formula & space group & theory & calculated DD-RSH-CAM minimum direct gap minus fundamental gap [eV] \\
\hline
germanium diarsenide & Pnma & DD-RSH-CAM with spin-orbit coupling & 0.32 \\